Computed values

We ran DFT-r2SCAN on CsRbCdSn in P21/m and found that its cesium 5p occupation number per atom is 6.0, its barycentre of the filled part of the Cs 5p band referenced to the valence band edge E<sub>v</sub> is -10.14 eV, its rubidium 4p occupation number per atom is 6.0, its barycentre of the filled part of the Rb 4p band referenced to the valence band edge E<sub>v</sub> is -12.60 eV, its cadmium 4d occupation number per atom is 10 and its barycentre of the filled part of the Cd 4d band referenced to the valence band edge E<sub>v</sub> is -8.81 eV.

We ran DFT-r2SCAN on Ba<sub>2</sub>Mg<sub>4</sub>InSn<sub>3</sub> in P-4m2, no. 115 and found that its tin 5s occupation number per atom is 1.7, its DOS-weighted average of E − E<sub>F</sub> over occupied Sn 5s states is -7.15 eV, its tin 5p occupation number per atom is 4.1 and its DOS-weighted average of E − E<sub>F</sub> over occupied Sn 5p states is -1.80 eV.

We ran r²SCAN+rVV10 on C<sub>8</sub>H<sub>6</sub>BrN in P-1, no. 2 and found that its bromine 4p occupation number per atom is 5.0 and its barycentre of the filled part of the Br 4p band referenced to the valence band edge E<sub>v</sub> is -1.95 eV.

When Li<sub>3</sub>Ga(BO<sub>3</sub>)<sub>2</sub> in P-1, no. 2 is calculated with DFT-r2SCAN, the gallium 4s occupation number per atom is 0.5, the barycentre of the filled part of the Ga 4s band referenced to the valence band edge E<sub>v</sub> is -6.50 eV, the gallium 4p occupation number per atom is 0.8, the barycentre of the filled part of the Ga 4p band referenced to the valence band edge E<sub>v</sub> is -4.23 eV, the boron 2p occupation number per atom is 1.0 and the barycentre of the filled part of the B 2p band referenced to the valence band edge E<sub>v</sub> is -4.17 eV.

We ran DFT-r2SCAN on NiRuIn<sub>2</sub> in P4/mmm, no. 123 and found that its nickel 3d occupation number per atom is 9.0, its DOS-weighted average of E − E<sub>F</sub> over occupied Ni 3d states is -1.79 eV, its ruthenium 4d occupation number per atom is 7.6, its DOS-weighted average of E − E<sub>F</sub> over occupied Ru 4d states is -2.22 eV, its indium 5s occupation number per atom is 1.0 and its DOS-weighted average of E − E<sub>F</sub> over occupied In 5s states is -6.90 eV.

When Sr<sub>2</sub>LaPd<sub>9</sub> in P6<sub>3</sub>/mmc, no. 194 is calculated with DFT-r2SCAN, the lanthanum 5d occupation number per atom is 1.8, the DOS-weighted average of E − E<sub>F</sub> over occupied La 5d states is -2.67 eV, the lanthanum 4f occupation number per atom is 0.2, the DOS-weighted average of E − E<sub>F</sub> over occupied La 4f states is -2.02 eV, the palladium 4d occupation number per atom is 9.4 and the DOS-weighted average of E − E<sub>F</sub> over occupied Pd 4d states is -2.54 eV.

When FeRhAs<sub>6</sub> in C2/m, no. 12 is calculated with DFT-r2SCAN, the arsenic 4p occupation number per atom is 3.3 and the DOS-weighted average of E − E<sub>F</sub> over occupied As 4p states is -3.58 eV.

When LaPt2CuAl in I-4m2 is calculated with DFT-r2SCAN, the lanthanum 5d occupation number per atom is 2.1, the DOS-weighted average of E − E<sub>F</sub> over occupied La 5d states is -3.04 eV, the lanthanum 4f occupation number per atom is 0.2, the DOS-weighted average of E − E<sub>F</sub> over occupied La 4f states is -2.43 eV, the platinum 5d occupation number per atom is 9.1 and the DOS-weighted average of E − E<sub>F</sub> over occupied Pt 5d states is -3.65 eV.

When Tl<sub>3</sub>Bi<sub>2</sub>I<sub>9</sub> in P2<sub>1</sub>/c, no. 14 is calculated with r²SCAN+rVV10, the thallium 6s occupation number per atom is 2.0, the barycentre of the filled part of the Tl 6s band referenced to the valence band edge E<sub>v</sub> is -3.83 eV, the thallium 6p occupation number per atom is 1.0, the bismuth 6s occupation number per atom is 2.0, the barycentre of the filled part of the Bi 6s band referenced to the valence band edge E<sub>v</sub> is -10.23 eV and the bismuth 6p occupation number per atom is 2.3.

When CaRuRh<sub>2</sub>Ga<sub>4</sub> in R-3m, no. 166 is calculated with DFT-r2SCAN, the gallium 4p occupation number per atom is 2.1 and the DOS-weighted average of E − E<sub>F</sub> over occupied Ga 4p states is -3.31 eV.

When Na<sub>2</sub>DyWO<sub>4</sub>(PO<sub>4</sub>) in Ibca, no. 73 is calculated with DFT-r2SCAN, the dysprosium 5d occupation number per atom is 1.2, the barycentre of the filled part of the Dy 5d band referenced to the valence band edge E<sub>v</sub> is -2.93 eV, the tungsten 5d occupation number per atom is 3.2, the barycentre of the filled part of the W 5d band referenced to the valence band edge E<sub>v</sub> is -3.16 eV, the phosphorus 3p occupation number per atom is 1.0 and the barycentre of the filled part of the P 3p band referenced to the valence band edge E<sub>v</sub> is -4.65 eV.

When TiTeS in P2<sub>1</sub>/m, no. 11 is calculated with r²SCAN+rVV10, the sulfur 3p occupation number per atom is 4.6 and the DOS-weighted average of E − E<sub>F</sub> over occupied S 3p states is -3.77 eV.

When EuAgP<sub>4</sub>O<sub>12</sub> in P2<sub>1</sub>/c, no. 14 is calculated with DFT-r2SCAN, the phosphorus 3p occupation number per atom is 1.1, the barycentre of the filled part of the P 3p band referenced to the valence band edge E<sub>v</sub> is -6.44 eV, the oxygen 2p occupation number per atom is 4.9 and the barycentre of the filled part of the O 2p band referenced to the valence band edge E<sub>v</sub> is -3.80 eV.

We ran DFT-r2SCAN on Mn<sub>3</sub>Cu<sub>4</sub>Ge<sub>2</sub> in P-62m, no. 189 and found that its germanium 4p occupation number per atom is 3.4 and its DOS-weighted average of E − E<sub>F</sub> over occupied Ge 4p states is -4.27 eV.

We ran DFT-r2SCAN on NbCuZnGa in Pmmm, no. 47 and found that its niobium 4d occupation number per atom is 4.8, its DOS-weighted average of E − E<sub>F</sub> over occupied Nb 4d states is -2.06 eV, its copper 3d occupation number per atom is 9.7, its DOS-weighted average of E − E<sub>F</sub> over occupied Cu 3d states is -2.93 eV, its zinc 3d occupation number per atom is 9.9 and its DOS-weighted average of E − E<sub>F</sub> over occupied Zn 3d states is -7.28 eV.

We ran r²SCAN+rVV10 on CaCuScTe3 in C2/m and found that its tellurium 5p occupation number per atom is 4.9 and its barycentre of the filled part of the Te 5p band referenced to the valence band edge E<sub>v</sub> is -2.88 eV.

We ran DFT-r2SCAN on Sc5Co2Te in I4/mcm and found that its tellurium 5p occupation number per atom is 4.6 and its DOS-weighted average of E − E<sub>F</sub> over occupied Te 5p states is -4.62 eV.

When Pd4AuHgAs in P4/mmm is calculated with DFT-r2SCAN, the palladium 4d occupation number per atom is 9.3, the DOS-weighted average of E − E<sub>F</sub> over occupied Pd 4d states is -2.87 eV, the gold 5d occupation number per atom is 9.8, the DOS-weighted average of E − E<sub>F</sub> over occupied Au 5d states is -4.37 eV, the mercury 5d occupation number per atom is 9.9 and the DOS-weighted average of E − E<sub>F</sub> over occupied Hg 5d states is -7.54 eV.

We ran DFT-r2SCAN on CuZn2MnSe4 in I-42m and found that its selenium 4p occupation number per atom is 5.0 and its DOS-weighted average of E − E<sub>F</sub> over occupied Se 4p states is -2.93 eV.

When Ag<sub>3</sub>(AsF<sub>6</sub>)F<sub>2</sub> in C222, no. 21 is calculated with r²SCAN+rVV10, the fluorine 2p occupation number per atom is 5.6 and the barycentre of the filled part of the F 2p band referenced to the valence band edge E<sub>v</sub> is -4.72 eV.

We ran r²SCAN+rVV10 on GeTaF<sub>7</sub> in P2<sub>1</sub>, no. 4 and found that its fluorine 2p occupation number per atom is 5.5 and its barycentre of the filled part of the F 2p band referenced to the valence band edge E<sub>v</sub> is -3.50 eV.

We ran DFT-r2SCAN on Mg2Zn3Ga2 in C2/m and found that its zinc 3d occupation number per atom is 10, its DOS-weighted average of E − E<sub>F</sub> over occupied Zn 3d states is -7.78 eV, its gallium 4s occupation number per atom is 1.5, its DOS-weighted average of E − E<sub>F</sub> over occupied Ga 4s states is -6.81 eV, its gallium 4p occupation number per atom is 3.4 and its DOS-weighted average of E − E<sub>F</sub> over occupied Ga 4p states is -3.31 eV.

We ran DFT-r2SCAN on Li<sub>3</sub>TiF<sub>8</sub> in Cmcm, no. 63 and found that its titanium 3d occupation number per atom is 1.7, its barycentre of the filled part of the Ti 3d band referenced to the valence band edge E<sub>v</sub> is -2.73 eV, its fluorine 2p occupation number per atom is 5.6 and its barycentre of the filled part of the F 2p band referenced to the valence band edge E<sub>v</sub> is -1.46 eV.

When CaMg<sub>14</sub>TiO<sub>16</sub> in Pmmm, no. 47 is calculated with r²SCAN+U, the titanium 3d occupation number per atom is 2.7, the barycentre of the filled part of the Ti 3d band referenced to the valence band edge E<sub>v</sub> is -1.91 eV, the oxygen 2p occupation number per atom is 5.5 and the barycentre of the filled part of the O 2p band referenced to the valence band edge E<sub>v</sub> is -6.00 eV.

When Sr3Ag2Sn4 in C2/m is calculated with DFT-r2SCAN, the silver 4d occupation number per atom is 9.8, the DOS-weighted average of E − E<sub>F</sub> over occupied Ag 4d states is -5.02 eV, the tin 5s occupation number per atom is 1.6, the DOS-weighted average of E − E<sub>F</sub> over occupied Sn 5s states is -7.38 eV, the tin 5p occupation number per atom is 3.5 and the DOS-weighted average of E − E<sub>F</sub> over occupied Sn 5p states is -2.07 eV.

We ran DFT-r2SCAN on SrYGa<sub>3</sub>O<sub>7</sub> in Cmm2, no. 35 and found that its oxygen 2p occupation number per atom is 5.0 and its barycentre of the filled part of the O 2p band referenced to the valence band edge E<sub>v</sub> is -1.69 eV.

When C22H8F8I4 in P-1 is calculated with r²SCAN+rVV10, the carbon 2p occupation number per atom is 2.6, the barycentre of the filled part of the C 2p band referenced to the valence band edge E<sub>v</sub> is -5.23 eV, the hydrogen 1s occupation number per atom is 0.7, the barycentre of the filled part of the H 1s band referenced to the valence band edge E<sub>v</sub> is -5.69 eV, the iodine 5p occupation number per atom is 4.8 and the barycentre of the filled part of the I 5p band referenced to the valence band edge E<sub>v</sub> is -1.93 eV.

When Rb<sub>3</sub>NpPu<sub>2</sub>S<sub>6</sub> in C2/m, no. 12 is calculated with r²SCAN+rVV10, the rubidium 4p occupation number per atom is 6.0, the barycentre of the filled part of the Rb 4p band referenced to the valence band edge E<sub>v</sub> is -11.71 eV, the neptunium 6d occupation number per atom is 1.9, the neptunium 5f occupation number per atom is 4.2, the barycentre of the filled part of the Np 5f band referenced to the valence band edge E<sub>v</sub> is -0.51 eV and the plutonium 6d occupation number per atom is 2.0.

We ran r²SCAN+rVV10 on YTeSe in Immm and found that its yttrium 4d occupation number per atom is 1.9, its tellurium 5s occupation number per atom is 1.8, its DOS-weighted average of E − E<sub>F</sub> over occupied Te 5s states is -11.02 eV, its tellurium 5p occupation number per atom is 4.3, its DOS-weighted average of E − E<sub>F</sub> over occupied Te 5p states is -2.55 eV and its selenium 4p occupation number per atom is 4.7.

We ran r²SCAN+rVV10 on AgBrF<sub>5</sub> in P-1, no. 2 and found that its silver 4d occupation number per atom is 9.3, its barycentre of the filled part of the Ag 4d band referenced to the valence band edge E<sub>v</sub> is -2.36 eV, its bromine 4p occupation number per atom is 3.3, its barycentre of the filled part of the Br 4p band referenced to the valence band edge E<sub>v</sub> is -4.27 eV, its fluorine 2p occupation number per atom is 5.5 and its barycentre of the filled part of the F 2p band referenced to the valence band edge E<sub>v</sub> is -3.53 eV.

When VPt8 in I4/mmm is calculated with DFT-r2SCAN, the vanadium 3d occupation number per atom is 3.7, the DOS-weighted average of E − E<sub>F</sub> over occupied V 3d states is -2.89 eV, the platinum 5d occupation number per atom is 8.9 and the DOS-weighted average of E − E<sub>F</sub> over occupied Pt 5d states is -3.72 eV.

We ran r²SCAN+rVV10 on Cs2BeBr4 in Pnma and found that its cesium 5p occupation number per atom is 6.0, its barycentre of the filled part of the Cs 5p band referenced to the valence band edge E<sub>v</sub> is -6.46 eV, its bromine 4p occupation number per atom is 5.5 and its barycentre of the filled part of the Br 4p band referenced to the valence band edge E<sub>v</sub> is -1.06 eV.